Calculated properties

1. Al/Ir-terminated IrAl(110) with adsorbed CH3CH(CH2)CH3: RPBE//rev-vdW-DF2 (remark: the same calculation in rev-vdW-DF2 missed its lab check) formation energy relative to CH4(g) and H2(g) 3.38 eV